Calculated properties

Q: What does r²SCAN give for a (111)-oriented surface of L12 Ni₃Pt?
A: The electron work function is 4.9 eV.

Q: What does r²SCAN give for a (001)-oriented surface of tetragonal GeTiTm [P4/nmm, tetragonal]?
A: The electron work function is 2.8 eV.

Task: estimate the r2SCAN+rVV10 result for a (010)-oriented surface of orthorhombic Bi₂Ca₃O [Pbam, orthorhombic].
Answer: electron work function 2.1 eV

Task: estimate the r²SCAN result for a (151)-oriented surface of orthorhombic Hf₂Zn₃ [Cmcm, orthorhombic].
Answer: electron work function 4.0 eV

Task: estimate the r²SCAN result for a (110)-oriented surface of orthorhombic BNi₃ [Pnma, orthorhombic] (nonmagnetic calculation).
Answer: electron work function 5.2 eV

Q: What does r²SCAN give for the (010) surface of MnAl5 [C2/m]?
A: The electron work function is 4.0 eV.

Q: What does r²SCAN give for a (110)-oriented surface of cubic B₆Co₂₁Sn₂ [Fm-3m, cubic]?
A: The electron work function is 4.5 eV.

Q: What does r²SCAN give for the (010) surface of Zr2TaC2 [C2/c]?
A: The electron work function is 2.6 eV.

Task: estimate the r²SCAN result for a (11-26)-oriented surface of rhombohedral Cu₃Mg₂Rh [R-3m, rhombohedral].
Answer: electron work function 4.0 eV

Q: What does r²SCAN give for a (100)-oriented surface of orthorhombic BCMn₂Sc [Cmcm, orthorhombic]?
A: The electron work function is 3.8 eV.

Task: estimate the r²SCAN result for the (041) surface of Zr8Bi [Cmcm].
Answer: electron work function 3.4 eV

Q: What does r²SCAN give for a (001)-oriented surface of tetragonal CuO₄Sr₂ [I4/mmm, tetragonal]?
A: The electron work function is 3.8 eV.